Calculated properties

Ga4Al5 (Cmmm), (010) surface, ending in Ga2Al over 3 Al
functional: r²SCAN
scalar surface stress ½ Tr f (positive if tensile): 1.8 N/m

C8H10K2N2Zn (C2/c), (010) surface, ending in 2 H over half a plane of H and 2 C
functional: r2SCAN+rVV10
scalar surface stress ½ Tr f (positive if tensile): 0.0 N/m

orthorhombic La₃InTe₆ (Cmc2₁), (110) surface plane, outermost layer Te, subsurface LaTe
functional: r2SCAN+rVV10
scalar surface stress ½ Tr f (positive if tensile): 0.3 N/m

tetragonal Pt₈In₂As (P4/mmm), (101) surface plane, outermost layer half a plane of Pt, subsurface Pt and Pt
functional: r²SCAN
scalar surface stress ½ Tr f (positive if tensile): 1.5 N/m

Y9Al3O2 (P-3m1), (0001) surface, ending in Y3Al over O
functional: r²SCAN
scalar surface stress ½ Tr f (positive if tensile): 1.2 N/m

ScCo2Si2 (I4/mmm), (101) surface, ending in half a plane of Sc over Co
functional: r²SCAN
scalar surface stress ½ Tr f (positive if tensile): 0.2 N/m

rhombohedral Rh₃In₂S₂ (R-3m), (0001) surface plane, outermost layer half a plane of In, subsurface S
functional: r²SCAN
scalar surface stress ½ Tr f (positive if tensile): 0.9 N/m

tetragonal Hf₄NiP (P4/mcc), (100) surface plane, outermost layer half a plane of P, subsurface Hf
functional: r²SCAN
scalar surface stress ½ Tr f (positive if tensile): -0.3 N/m

tetragonal Fe₂B (I4/mcm), (101) surface plane, outermost layer Fe, subsurface B
functional: r²SCAN
scalar surface stress ½ Tr f (positive if tensile): 2.8 N/m

monoclinic Mn₃(PO₄)₂ (P2₁/c), (011) surface plane, outermost layer half a plane of O, subsurface Mn, half a plane of O and P
functional: r2SCAN+U
scalar surface stress ½ Tr f (positive if tensile): 0.5 N/m

SrSc2Se4 (Pnma), (001) surface, ending in Se over Sr
functional: r2SCAN+rVV10
scalar surface stress ½ Tr f (positive if tensile): 0.3 N/m

orthorhombic CaPtSi (Pnma), (100) surface plane, outermost layer Ca, subsurface Si
functional: r²SCAN
scalar surface stress ½ Tr f (positive if tensile): 2.1 N/m

orthorhombic TaPd₂ (Immm), (110) surface plane, outermost layer TaPd₂, subsurface TaPd₂
functional: r²SCAN
scalar surface stress ½ Tr f (positive if tensile): 2.7 N/m

rhombohedral PbSb₂Te₄ (R-3m), (10-110) surface plane, outermost layer Te, subsurface Sb
functional: r2SCAN+rVV10
scalar surface stress ½ Tr f (positive if tensile): 0.0 N/m

tetragonal Mg₄Pt₃Au (P4/mmm), (101) surface plane, outermost layer half a plane of Pt, subsurface Mg and Pt
functional: r²SCAN
scalar surface stress ½ Tr f (positive if tensile): 1.3 N/m

monoclinic Bi₃AsSe₃ (P2₁/m), (001) surface plane, outermost layer BiSe, subsurface Se
functional: r2SCAN+rVV10
scalar surface stress ½ Tr f (positive if tensile): -0.1 N/m

orthorhombic ZnMnSiO₄ (Cmcm), (110) surface plane, outermost layer half a plane of Mn, subsurface 3 O
functional: r2SCAN+U
scalar surface stress ½ Tr f (positive if tensile): -1.4 N/m

rhombohedral SrGa₃(BO₃)₄ (R32), (01-12) surface plane, outermost layer half a plane of O, subsurface GaB, half a plane of O and O
functional: r²SCAN
scalar surface stress ½ Tr f (positive if tensile): 1.8 N/m

tetragonal BaNb₄O₆ (P4/mmm), (101) surface plane, outermost layer half a plane of BaNb, subsurface NbO₂
functional: r²SCAN
scalar surface stress ½ Tr f (positive if tensile): 1.6 N/m

B13C2 (R-3m), (0001) surface, ending in half a plane of B over 3 B
functional: r²SCAN
scalar surface stress ½ Tr f (positive if tensile): 1.8 N/m

monoclinic BiCrO₄F (C2/m), (001) surface plane, outermost layer O, subsurface CrO
functional: r²SCAN
scalar surface stress ½ Tr f (positive if tensile): 0.4 N/m

hexagonal Ti₅CuSb₃ (P6₃/mcm), (0001) surface plane, outermost layer half a plane of Ti₂Cu, subsurface Ti₃Sb₃
functional: r²SCAN
scalar surface stress ½ Tr f (positive if tensile): 1.9 N/m

tetragonal TiTaMoGa (P4mm), (100) surface plane, outermost layer half a plane of MoGa, subsurface TiTa
functional: r²SCAN
scalar surface stress ½ Tr f (positive if tensile): 2.1 N/m

D019 La₃Al, (10-11) surface plane, outermost layer 2 La, subsurface La
functional: r²SCAN
scalar surface stress ½ Tr f (positive if tensile): 1.0 N/m

orthorhombic NbV₂S (Cmcm), (010) surface plane, outermost layer S, subsurface 2 V
functional: r²SCAN
scalar surface stress ½ Tr f (positive if tensile): 3.1 N/m

orthorhombic Sr₃Rh₈B₆ (Fmmm), (001) surface plane, outermost layer half a plane of Rh, subsurface Sr
functional: r²SCAN
scalar surface stress ½ Tr f (positive if tensile): 1.1 N/m

2H-GaAs, (21-30) surface plane, outermost layer GaAs, subsurface GaAs
functional: r²SCAN
scalar surface stress ½ Tr f (positive if tensile): 0.4 N/m

GdTe (Fm-3m), (111) surface, ending in half a plane of Gd over Te
functional: r2SCAN+rVV10
scalar surface stress ½ Tr f (positive if tensile): 0.4 N/m

rock-salt YSb (Fm-3m), (110) surface, ending in YSb over YSb
functional: r2SCAN+rVV10
scalar surface stress ½ Tr f (positive if tensile): 1.2 N/m

CaF2-type PtGa₂, (111) surface plane, outermost layer Ga, subsurface Pt
functional: r²SCAN
scalar surface stress ½ Tr f (positive if tensile): -0.6 N/m

Ca2NiSn2 (C2/m), (20-1) surface, ending in Ca over Ca and Sn
functional: r²SCAN
scalar surface stress ½ Tr f (positive if tensile): 0.5 N/m

rhombohedral Rb₅InPb₈ (R-3m), (01-12) surface plane, outermost layer Rb (out of RbPb), subsurface Pb (out of RbPb) and Rb
functional: r²SCAN
scalar surface stress ½ Tr f (positive if tensile): 0.2 N/m